DFT results

[r²SCAN+rVV10 shifted to the HSE06 gap] BaCuCmTe3 [No. 63]: n_a(589 nm) = 3.35, refractive index for 589 nm light polarised parallel to the b-axis = 3.16, index of refraction for c-polarized light (589 nm) = 3.44